Within PBE+U, SbFeAl2O6 (R3) is found to have a magnetic moment per atom of 0.00 μB/atom.